Within r²SCAN+rVV10, a loss peak (mostly the O-H stretch of OH bonded to B) in the infrared difference spectrum (after less before, reacting groups only, field normal to the surface, 20 cm-1 line width) of the step B-O-H* + Hf(NMe2)4 → B-O-Hf(NMe2)3* + HNMe2 (earlier: BCl3 binds at O-H and loses Cl as HCl, then H2O replaces the grafted group's Cl with OH, releasing HCl (twice)) on (101) surface of α-cristobalite SiO2 with 4.9 Q³ silanols/nm² (1.6 nm² per periodic cell) (remark: such values missed their lab check in r2SCAN+rVV10; the product may have lower forms) is found to have a harmonic normal-mode frequency of 3809 cm⁻¹.